Calculated properties

Within r2SCAN+rVV10, polar orthorhombic (Pca2_1) ZrO2, Sn on 3.12% of cation sites, uncompensated O vacancies on 3.12% of O sites (stress-free, one quasi-random Zr31SnO62 cell, uniform polarization reversal with oxygen crossing the cation planes, through Pbcm) (remark: this method missed its lab check; real films switch at far lower fields) is found to have a homogeneous-switching coercive field from the path's steepest slope, forward of 12.6 MV/cm and an Ec,int from the path's maximum slope, backward direction of 11.1 MV/cm.
A surface Hf atom (bonded to 6 O, and to P of the adsorbate; 3.3 Å below the adsorbate-free surface's top heavy atom) beside intact adsorbed PH3 on amorphous HfO2 with 6.7 OH per nm² (coverage 0.84 per nm²) was studied in PBEsol ΔSCF on r2SCAN+rVV10 geometries (remark: its lab check passed, but had no case like this; one small patch, and a learned potential made the glass; its calibration, in a metal, may not carry over; less sure for a transition metal in a compound), where its Hf 4f7/2 BE (vs. E_vac of the adsorbate-free surface, one-point calibration to experiment) equals 20.40 eV.
one V atom on free-standing pristine graphene (where it lands) was studied in r2SCAN+rVV10 (remark: the spin state depends on the k-mesh), where its local magnetic moment on the V atom from Hirshfeld partitioning equals 3.91 μB and its M_tot equals 5 μB.
P6_3mc ZnO with a substitutional Ge_Zn concentration of 5.9×10²⁰ cm⁻³ (1.39% of Zn sites) (periodic array of neutral dopants, at the undoped r2SCAN lattice, no spin-orbit coupling) was studied in TASK on r2SCAN geometries (remark: not checked against measurements), where its doped-to-undoped band velocity ratio at the Fermi surface, corrected for supercell band folding equals 1, its Bloch character of the unfolded band at the Fermi energy equals 93 %, its Ge contribution to the band at the Fermi level equals 2.4 % and its replaced-atom character of the undoped band at the Fermi surface equals 0.6 %.
a freestanding (100)-oriented brookite (Pbca) TiO2 film 6 cation layers thick (indexed on a 9.2 × 5.4 × 5.1 Å cell, at +2% biaxial strain, bare) was studied in r2SCAN+rVV10 (remark: not checked against measurements), where its layer-averaged cation Bader charge (cation layer 1 from the surface, mean of top and bottom) equals 2.25 e, its layer-averaged cation Bader charge (cation layer 2 from the surface, mean of top and bottom) equals 2.35 e and its layer-averaged cation Bader charge (cation layer 3 from the surface, mean of top and bottom) equals 2.35 e.
A C atom (bonded to H and 2 N) of intact adsorbed 1,2,4-triazole on adsorbate-free Mo(110) (coverage 0.89 per nm²) was studied in PBEsol ΔSCF on r2SCAN+rVV10 geometries (remark: its lab check passed, but had no case like this), where its carbon 1s electron binding energy below the Fermi level after calibration against a single experimental peak equals 285.84 eV.
the reactant complex of the gas-phase abstraction Cu(iPr-amd) + OH → Cu(CH3CH(CH2)NC(CH3)NCH(CH3)CH3) + H2O (doublet; iPr-amd: N,N'-diisopropylacetamidinate) was studied in ωB97M-V//ωB97X-D3(BJ) (remark: not checked against measurements), where its enthalpy at 298 K with respect to the infinitely separated reactants equals -281.5 kJ mol⁻¹.
the gas-phase dissociation hfac → CF3CCHC(O)CF3 + O (parent molecule: the neutral radical of the hexafluoroacetylacetonato ligand) was studied in PBE0-D3(BJ)//ωB97X-D3(BJ) (remark: not checked against measurements), where its bond dissociation energy (BDE) at 0 K equals 5.34 eV.
Within DFT (PBEsol), Pb on Ge's site in zinc-blende GeSi (F-43m) (ordered model, neutral) is found to have a d(Pb–Si) for the 4 closest Si atoms of 2.58 Å and a k_stretch(Pb–Si) for the 4 nearest Si atoms of 7.3 eV/Å².
Within DFT (PBEsol), amorphous solid Mo5Si3 (melt-quenched) (remark: a learned potential made the glass) is found to have a separation of the closest pair of Si atoms of 2.31 Å, a shortest Si–Mo distance of 2.32 Å and a separation of the closest pair of Mo atoms of 2.39 Å.
Within hybrid DFT (HSE06), Ru_{Al} in wurtzite aluminum nitride (net spin 0 μB at charge +1 and 1 μB at charge 0) (remark: from an extrapolated curve; such barriers missed their lab check, and real ones can be far lower) is found to have a classical activation energy for electron capture at charge +1, from the CC diagram of 1.40 eV.
The (F_{O} + V_{Si}) complex in alpha-quartz silicon dioxide (charge -1, C1 symmetry, local vibrational mode: the highest of 2, mainly a stretch of O-O, in a phonon gap) was studied in DFT (r2SCAN) (remark: its lab check passed, but had no case like this), where its harmonic wavenumber shift Δν on substituting ¹⁸O for ¹⁶O at the defect's oxygen site equals -18.6 cm⁻¹ and its harmonic ¹⁶O → ¹⁸O isotope shift for an O atom 1.48 Å from the defect O atom equals -23.6 cm⁻¹.
Within PBEsol + Boltzmann transport, a (100)-oriented FCC iridium surface with roughness from 0.75 ML of random on-lattice Ir adatoms (mean of 2 samples, 118 Å² surface cell) (remark: the same calculation in r2SCAN missed its lab check) is found to have a degree of diffuse electron scattering, 1 - p (0 when purely specular) of 0.798 and a Δρ·d per surface, thick-film limit of 5.86 μΩ cm nm.
Mo/N-terminated β-Mo2N(001) with adsorbed Mo(CO)6 was studied in rev-vdW-DF2, where its zero-point energy change on adsorption (ΔZPE) equals -0.05 eV, its net QTAIM charge on the adsorbate equals -2.54 e, its work function shift on adsorption at 1 adsorbate per 1.62 nm² equals 0.69 eV and its highest harmonic vibrational frequency of the adsorbate equals 2014 cm⁻¹.
Cu on Si's site in 4H-SiC (P63mc) (in its lowest form at each charge) was studied in hybrid DFT (HSE06) (remark: a doubtful electronic state; it may have changed its form; not checked against measurements), where its E_form(ε_biax = +2%) − E_form(ε_biax = 0), (001) plane, q = -2, EF = EV equals -449 meV.
An O atom (bonded to 4 Ga; to 3 Ga without the defect; 2.87 Å from the defect) at an O vacancy (charge +2; the missing O was bonded to 3 Ga; nearest metals Ga at 2.4 Å, Ga at 2.5 Å, Ga at 2.6 Å, Ga at 3.5 Å and Ga at 3.5 Å) in Ga2O3 with an amorphous structure was studied in DFT (r2SCAN) (remark: not checked against measurements; a learned potential made the glass; includes a lasting rearrangement of the glass; without the cell's charged background, about 0.2 eV higher per unit of positive charge; with the core hole its sign may differ), where its initial-state ΔBE(O 1s) vs. the O mean in the defect-free film equals 0.13 eV and its initial-state O 1s core-level binding energy shift relative to the same atom in the defect-free structure equals 0.22 eV.